DFT results

Ca3MgO12 (space group C2); HSE06; formation energy: -1.36 eV/atom
WPt2 (space group Immm); OFR2 (remark: doubtful: it includes the strain energy of another functional's geometry); formation energy: -0.35 eV/atom
Sr2Ag2In intermetallic (space group P4/mbm, No. 127); PBEsol; formation energy: -0.31 eV/atom
Mo2S2SeTe (space group Pm, No. 6), nanosheet, thickness 1 layer; r2SCAN (remark: doubtful: it includes the strain energy of another functional's geometry); formation energy: -0.73 eV/atom
Ca2Mg3La intermetallic (space group P4/mmm, No. 123); LDA (remark: doubtful: it includes the strain energy of another functional's geometry); formation energy: -0.06 eV/atom
CuBiSeTe (space group R-3m, No. 166); r2SCAN+rVV10 (remark: doubtful: it includes the strain energy of another functional's geometry); formation energy: -0.21 eV/atom
Mg3CdTe4 (space group Pm-3m); PBEsol; formation energy: -0.68 eV/atom
Hf4GaGeC2 (space group P-6m2, No. 187); HSE06 (remark: doubtful: it includes the strain energy of another functional's geometry); formation energy: -0.88 eV/atom
CrRh2 intermetallic (space group P-62m, No. 189); MACE-MPA-0 (machine-learned potential); formation energy: -0.09 eV/atom
Y4CN (space group Imma, No. 74); HSE06 (remark: doubtful: it includes the strain energy of another functional's geometry); formation energy: -0.81 eV/atom
LaRuGe3 (space group I4mm); r2SCAN; formation energy: -0.66 eV/atom
Mg4Pt2AgPd5 intermetallic (space group C2/m, No. 12); SCAN+rVV10 (remark: doubtful: it includes the strain energy of another functional's geometry); formation energy: -0.59 eV/atom
AuCuF6 (space group P21/c); PBEsol; formation energy: -1.17 eV/atom
MgLaCuZn intermetallic (space group F-43m, No. 216); PBEsol; formation energy: -0.21 eV/atom
TaWS3Se (space group Pm, No. 6); vdW-DF2; formation energy: -0.90 eV/atom
lanthanum gold zinc silicide (La2AuZnSi2) (space group P-6m2, No. 187); HSE06 (remark: doubtful: it includes the strain energy of another functional's geometry); formation energy: -0.80 eV/atom
Rh3NiGa2 (space group P-3m1); r2SCAN+rVV10 (remark: doubtful: it includes the strain energy of another functional's geometry); formation energy: -0.55 eV/atom
vanadium tungsten germanide (VWGe4) (space group P4/mmm, No. 123); r2SCAN; formation energy: 0.01 eV/atom
tantalum cobalt telluride (TaCoTe5) (space group Cmcm, No. 63), nanosheet, thickness 1 layer; rVV10; formation energy: -0.04 eV/atom
Te3SeO8 (space group C2); PBEsol; formation energy: -1.01 eV/atom
HfZr2N3 (space group P21/m); rMS-RPBEl; formation energy: -1.64 eV/atom
La2NiAu2 intermetallic (space group C2/m, No. 12); r2SCAN; formation energy: -0.72 eV/atom
Ta4AlSi (space group I422); MACE-MPA-0 (machine-learned potential); formation energy: -0.38 eV/atom
Mn4Al3Zn intermetallic (space group I4/mmm, No. 139); PBEsol; formation energy: -0.15 eV/atom
Au2Ag4In3Sn intermetallic (space group Amm2, No. 38); HSE06 (remark: doubtful: it includes the strain energy of another functional's geometry); formation energy: -0.03 eV/atom
strontium tungsten sulfide (SrW6S8) (space group R-3, No. 148); r2SCAN; formation energy: -0.83 eV/atom
Sc3In3TiSe8 (space group R-3m); optB88-vdW (remark: doubtful: it includes the strain energy of another functional's geometry); formation energy: -1.24 eV/atom
BaYNO (space group Pca2_1, No. 29); mBEEF (remark: doubtful: it includes the strain energy of another functional's geometry); formation energy: -2.30 eV/atom
hafnium niobium molybdenum nitride (HfNb4MoN6) (space group R3, No. 146); r2SCAN; formation energy: -1.26 eV/atom
ScZrZn2 (space group Cmcm); LDA (remark: doubtful: it includes the strain energy of another functional's geometry); formation energy: -0.32 eV/atom
ordered Zn0.5Cd0.5Se (space group Pmn2_1, No. 31); PET-MAD-S 1.6 (machine-learned potential); formation energy: -0.75 eV/atom
potassium sodium iodide (K2NaI3) (space group Immm, No. 71); PBEsol; formation energy: -1.56 eV/atom